DFT results

Q: What does r²SCAN (VASP) give for B_Si at the (0001) double Shockley stacking fault (2SSF) of type (6,2) in hexagonal silicon carbide (SiC) (No. 186) (polytype 4H, Zhdanov numbers along the outward normal of the Si face, net charge -1)?
A: The Q_Bader(B), site nearest the fault plane is 1.8 e, the minimum B–C separation for the site nearest the fault plane is 1.766 Å, the off-center displacement of B at the site closest to the fault plane is 0.00 Å, the boron Bader net charge away from the fault (bulk-like site) is 1.8 e, the d_min(B–C) far from the fault is 1.766 Å and the off-center displacement of B far from the fault is 0.00 Å.

Task: estimate the r2SCAN meta-GGA result for substitutional sulfur on the nitrogen site in zinc-blende boron nitride (charge +1, atom: B with 3 N at 1.53 Å and 1 S at 1.78 Å, 1.8 Å from the defect).
Answer: ground-state partial charge on boron from Bader analysis 2.13 e and Δq_Bader(B) relative to the pristine bulk -0.06 e